At the RPBE + defect scattering theory level, the complex formed by carbon in an interstitial position and a vacancy on the silicon sublattice in NbSi$_2$ (P6$_2$22) (remark: not checked against measurements) shows a direction-averaged residual resistivity per atomic percent in the dilute limit of 43.7 μΩ cm per at.%.
According to r2SCAN + defect scattering theory, one extra C atom in Al$_2$Pt (Fm-3m) (occupying a Pt site after displacing its Pt atom) (remark: not checked against measurements; less reliable, as a host atom has left its site; another form has nearly the same energy) has a specific residual resistivity (dilute limit) of 17.6 μΩ cm per at.%.
At the RPBE + defect scattering theory level, the complex formed by nitrogen in an interstitial position and a vacancy on the aluminum sublattice in Al$_3$Pt$_2$ (P-3m1) (vacancy at the 1a Wyckoff position of Al) (remark: not checked against measurements; only metastable, as the same atoms are lower as a pair) shows a direction-averaged residual resistivity per atomic percent in the dilute limit of 50.8 μΩ cm per at.%.
At the RPBE + defect scattering theory level, interstitial C next to a vacancy of Al in ZrAl (Cmcm) (in a hole beside the vacant site) (remark: not checked against measurements) shows a direction-averaged residual resistivity per atomic percent in the dilute limit of 36.9 μΩ cm per at.%.
At the PBEsol + defect scattering theory level, interstitial O next to a vacancy of Al in IrAl (Pm-3m) (remark: not checked against measurements; only metastable, as the same atoms are lower as a pair) shows a specific residual resistivity (dilute limit) of 40.1 μΩ cm per at.%.
At the RPBE + defect scattering theory level, the complex formed by nitrogen in an interstitial position and a vacancy on the iridium sublattice in IrAl$_3$ (P6$_3$/mmc) (remark: not checked against measurements; the lattice has imaginary phonons in one or more functionals; a host atom left its site as it relaxed; may depend on the cell's size) shows a direction-averaged residual resistivity per atomic percent in the dilute limit of 77.6 μΩ cm per at.%.
At the r2SCAN + defect scattering theory level, off-center O on the Si site in PtSi (Pnma) (remark: not checked against measurements; the crystal distorts easily, so it may depend on the cell; may depend on the cell's size; only metastable, as the same atoms are lower as a pair) shows a direction-averaged residual resistivity per atomic percent in the dilute limit of 49.3 μΩ cm per at.%.
According to r2SCAN + defect scattering theory, interstitial N next to a vacancy of Cu in CuAl2 (I4/mcm) (remark: not checked against measurements) has a direction-averaged residual resistivity per atomic percent in the dilute limit of 13.0 μΩ cm per at.%, a residual resistivity increase per at.% of defects along [100], dilute limit of 13.5 μΩ cm per at.% and a Δρ$_0$,c per at.% in the dilute limit of 12.0 μΩ cm per at.%.
At the r2SCAN + defect scattering theory level, one extra Si atom in Al$_3$Ni$_2$ (P-3m1) (occupying an Al site after displacing its Al atom) (remark: not checked against measurements; less reliable, as a host atom has left its site) shows a direction-averaged residual resistivity per atomic percent in the dilute limit of 7.27 μΩ cm per at.%, a residual resistivity increase per at.% of defects along [100], dilute limit of 5.60 μΩ cm per at.% and a Δρ$_0$,c per at.% in the dilute limit of 10.6 μΩ cm per at.%.
At the r2SCAN + defect scattering theory level, the complex formed by carbon in an interstitial position and a vacancy on the aluminum sublattice in YAl$_3$ (P6$_3$/mmc) (remark: not checked against measurements; probably only metastable against splitting into two defects; another form has nearly the same energy) shows a direction-averaged residual resistivity per atomic percent in the dilute limit of 34.7 μΩ cm per at.%, a residual resistivity increase per at.% of defects along [100], dilute limit of 42.1 μΩ cm per at.% and a Δρ$_0$,c per at.% in the dilute limit of 19.9 μΩ cm per at.%.
According to PBEsol + defect scattering theory, an added Lu atom in Al2Lu (Fd-3m) (having taken the site of one Al, which it pushed off) (remark: not checked against measurements; less reliable, as a host atom has left its site) has a specific residual resistivity (dilute limit) of 52.8 μΩ cm per at.%.
According to LAK + defect scattering theory, off-center C on the Al site in NiAl$_3$ (Pnma) (8d Al sublattice) (remark: not checked against measurements; another form has nearly the same energy) has a direction-averaged residual resistivity per atomic percent in the dilute limit of 34.6 μΩ cm per at.%.
According to LAK + defect scattering theory, N at a vacancy of Al near Al on Hf's site in AlHf (Cmcm) (remark: not checked against measurements; another form has nearly the same energy) has a direction-averaged residual resistivity per atomic percent in the dilute limit of 53.4 μΩ cm per at.%.
According to PBEsol + defect scattering theory, an added Si atom in Ni3Si (Pm-3m) (having taken the site of one Ni, which it pushed off) (remark: not checked against measurements; less reliable, as a host atom has left its site) has a specific residual resistivity (dilute limit) of 124 μΩ cm per at.%.
According to PBEsol + defect scattering theory, O at a vacancy of Ru near Ru on Al's site in Al$_3$Ru$_2$ (I4/mmm) (replacing one 2a Al atom) (remark: not checked against measurements) has a direction-averaged residual resistivity per atomic percent in the dilute limit of 90.5 μΩ cm per at.%.
According to PBEsol + defect scattering theory, the complex formed by nitrogen in an interstitial position and a vacancy on the rhenium sublattice in ReAl$_6$ (Cmcm) (remark: not checked against measurements; only the initial slope, as a whole at.% may add far less; another form has nearly the same energy) has a direction-averaged residual resistivity per atomic percent in the dilute limit of 146 μΩ cm per at.%.
At the LAK + defect scattering theory level, interstitial N next to a vacancy of Ti in Al3Ti (I4/mmm) (D022 structure) (remark: not checked against measurements) shows a direction-averaged residual resistivity per atomic percent in the dilute limit of 33.7 μΩ cm per at.%.
At the RPBE + defect scattering theory level, the rearranged defect that replaces one Cu with Cl in Al$_3$Cu$_2$ (P-3m1) (remark: not checked against measurements; less reliable, as a host atom has left its site) shows a direction-averaged residual resistivity per atomic percent in the dilute limit of 29.1 μΩ cm per at.%.
At the PBEsol + defect scattering theory level, off-center Cl on the Pd site in PdSi (Pnma) (remark: not checked against measurements; only metastable, as the same atoms are lower as a pair) shows a direction-averaged residual resistivity per atomic percent in the dilute limit of 38.3 μΩ cm per at.%.
According to PBEsol + defect scattering theory, the complex formed by oxygen in an interstitial position and a vacancy on the aluminum sublattice in TaAl$_3$ (I4/mmm) (Al(2b) vacancy in the D0₂₂ phase) (remark: not checked against measurements; only the initial slope, as a whole at.% may add far less; spin-orbit coupling would change it; probably only metastable against splitting into two defects) has a direction-averaged residual resistivity per atomic percent in the dilute limit of 224 μΩ cm per at.%.
At the PBEsol + defect scattering theory level, O at a vacancy of Al near Al on Zr's site in Al$_3$Zr$_4$ (P6/mmm) (on one Zr 2d site) (remark: not checked against measurements) shows a direction-averaged residual resistivity per atomic percent in the dilute limit of 58.1 μΩ cm per at.%.
At the PBEsol + defect scattering theory level, one extra Al atom in NiSi$_2$ (Fm-3m) (occupying a Si site after displacing its Si atom) (remark: not checked against measurements; the real crystal may never be dilute in its defects; less reliable, as a host atom has left its site) shows a specific residual resistivity (dilute limit) of 23.8 μΩ cm per at.%.